Crystal  Space group  System  Method  Remark  Result  experiment
Ta5W4Cu  P4/mmm  (101) surface, 12.6 Å film  hybrid DFT (HSE06)  doubtful: it includes the strain energy of another functional's geometry  E_surf 3.4 J m-2  -
Rb2UO4  I4/mmm  -  DFT (r2SCAN)  -  calculated E_g (direct) 2.200 eV  -
ordered In0.5Al0.5N  Cm, No. 8  boron dopant on an aluminum site (site 2 of 3), 1 out of 8  hybrid DFT (HSE06)  -  calculated widest DOS gap near the Fermi level E_F 2.304 eV; calculated electronic gap between occupied and empty levels 2.304 eV  In0.5Al0.5N (alloy, wurtzite, P63mc): optical gap 2.56 eV (film, sputtered on sapphire, degenerate n-type 10^20-10^21 cm-3, Burstein-Moss shifted)
Ir3Se2Te4  C2/m, No. 12  (100) surface, 9.7 Å slab  DFT (r2SCAN)  -  average distance from each atom to its closest neighbor 2.542 Å; film thickness t from the outermost nuclear positions 8.368 Å; shortest interatomic contact 2.504 Å  -